Calculated properties

1. P4/mmm FePd (101)/P4₂/mnm TiO₂ (101) junction: r2SCAN+rVV10 minimum distance across the interface d_min 2.05 angstrom, interface dipole 0.0522 eV
2. R3̄m RbHoO₂ (0001)/Fd3̄m Si (111) junction, lattice match 2: r2SCAN+rVV10 minimum distance across the interface d_min 3.89 angstrom
3. Fm3̄m Pt (111)/R3̄m Al₄C₃ (0001) junction: r2SCAN+rVV10 minimum distance across the interface d_min 2.21 angstrom, interface dipole 2.21 eV
4. R3̄c Ga₂O₃ (011̄2)/F4̄3m BeS (110) interface: r2SCAN+rVV10 with HSE06 band edges band offset VBM(Ga₂O₃) − VBM(BeS) -2.42 eV, band offset CBM(Ga₂O₃) − CBM(BeS) -1.86 eV